{"formula": "cubic In2O3", "case": "v_In, charge +2, spin 3/2, on the In site with 6 O at a mean 2.19 Å, about C2 symmetry, nucleus: In with 6 O at 2.10 to 2.27 Å, 2.27 Å from the atom with the most spin, mean of 2 alike", "xc": "PBEsol on HSE06 geometries", "remark": "a lower, rearranged state exists; the state is in doubt; the ground state is unsure; not a gapped ground state in this method", "quadrupole coupling eQVzz/h of ¹¹⁵In [MHz]": 129, "net spin on the atom (in its Voronoi cell) [electrons]": -0.004}